CdAu2O4 (space group I41/a) by DFT (r2SCAN) → density of states effective mass for electrons 4.5 m0, effective density of states in the conduction band at 300 K 2.4e+20 cm^-3, splitting between the lowest and second-lowest conduction bands 0.52 eV, effective hole mass 2.1 m0, hole density-of-states effective mass 2.1 m0, effective density of states for holes at T = 300 K 7.6e+19 cm^-3
Ba2Zn2Sb2O (space group P63/mmc) by r²SCAN+rVV10 → density of states effective mass for electrons 0.90 m0, effective density of states in the conduction band at 300 K 2.1e+19 cm^-3, splitting between the lowest and second-lowest conduction bands 0.06 eV, effective hole mass 0.33 m0, hole density-of-states effective mass 0.58 m0, effective density of states for holes at T = 300 K 1.1e+19 cm^-3
Ra3Sb2S8 (space group P-3m1) by r²SCAN+rVV10 → density of states effective mass for electrons 0.52 m0, effective density of states in the conduction band at 300 K 9.4e+18 cm^-3, splitting between the lowest and second-lowest conduction bands 0.47 eV, effective hole mass 1.1 m0, hole density-of-states effective mass 2.0 m0, effective density of states for holes at T = 300 K 7.2e+19 cm^-3
CsScSiS4 (space group P21/m) by r²SCAN+rVV10 → density of states effective mass for electrons 2.1 m0, effective density of states in the conduction band at 300 K 7.6e+19 cm^-3, splitting between the lowest and second-lowest conduction bands 0.26 eV, effective hole mass 1.3 m0, hole density-of-states effective mass 5.5 m0, effective density of states for holes at T = 300 K 3.2e+20 cm^-3
LiAg4Cl5 (space group P3m1) by r²SCAN+rVV10 → density of states effective mass for electrons 0.58 m0, effective density of states in the conduction band at 300 K 1.1e+19 cm^-3, splitting between the lowest and second-lowest conduction bands 0.45 eV, effective hole mass 7.0 m0, hole density-of-states effective mass 4.7 m0, effective density of states for holes at T = 300 K 2.5e+20 cm^-3
C12H7N2O7Pr (space group Cc) by r²SCAN+rVV10 → density of states effective mass for electrons 4.4 m0, effective density of states in the conduction band at 300 K 2.3e+20 cm^-3, splitting between the lowest and second-lowest conduction bands 0.35 eV, effective hole mass 11 m0, hole density-of-states effective mass 11 m0, effective density of states for holes at T = 300 K 8.8e+20 cm^-3
DySnF7 (space group P21) by DFT (r2SCAN) → density of states effective mass for electrons 0.77 m0, effective density of states in the conduction band at 300 K 1.7e+19 cm^-3, splitting between the lowest and second-lowest conduction bands 0.87 eV, effective hole mass 19 m0, hole density-of-states effective mass 18 m0, effective density of states for holes at T = 300 K 1.9e+21 cm^-3
CsZnF3 (space group P63/mmc) by DFT (r2SCAN) → density of states effective mass for electrons 0.51 m0, effective density of states in the conduction band at 300 K 9.1e+18 cm^-3, splitting between the lowest and second-lowest conduction bands 2.69 eV, effective hole mass 8.3 m0, hole density-of-states effective mass 14 m0, effective density of states for holes at T = 300 K 1.3e+21 cm^-3